First-principles data

At the PBE+D3(BJ) level, an isolated sheet of BiSb3Se2Te4 (Cm) (2 layers) shows a CBM depth below vacuum of 4.39 eV.
At the DFT (PBE) level, a (001) surface slab of O2Si (about 9 Å thick, with Se for the outermost O) shows an ionization potential of 6.46 eV.